DFT (LDA) predicts that trigonal NaInBr4 (P3m1) has a calculated energy band gap of 0.25 eV.
r2SCAN+D3(BJ) predicts that ZrSnSe4 (P-3m1) (+1% biaxial strain in the (0001) plane) has an E(ε) − E(0) of 2.075 meV atom⁻¹ and a mean in-plane stress σ_∥ (positive = tensile) of 1.311 GPa.
DFT-PBE predicts that orthorhombic InAl3Sb4 (Amm2) has an average volume per atom of 31.8 A^3/atom.
SevenNet-l3i5 (machine-learned potential) predicts that monoclinic Ni4GeSi3 (Pm) has a bulk modulus B of 173 GPa.
non-SCC DFTB (tight binding) predicts that β-Si3N4 (P6_3/m) (uniaxial [0001] strain of -0.5%) has an E(ε) − E(0) of 0.433 meV atom⁻¹ and a uniaxial stress (+ tensile, − compressive) of -2.677 GPa.
PBE+D3(BJ) gives trigonal In3GaTeSe3 (P3m1) (-2.4% biaxial strain parallel to (0001)) a lattice strain Δd/d_0 of the (0001) planes of 1.402 %.
Experiment gives AlAs (F-43m) a formation enthalpy of -27.8 kcal/mol, or -0.603 eV/atom (298 K). WC predicts that rock-salt AlAs (remark: doubtful: it includes the strain energy of another functional's geometry) has a formation enthalpy of -0.24 eV atom⁻¹.
MACE-MPA-0+D3(BJ) (machine-learned potential) predicts that orthorhombic Ta2O5 (Cmmm) (ε_biax = +1.6% in the (001) plane, all other strains zero) has an E(ε) − E(0) of 11.34 meV atom⁻¹ and a mean in-plane stress σ_∥ (positive = tensile) of 7.780 GPa.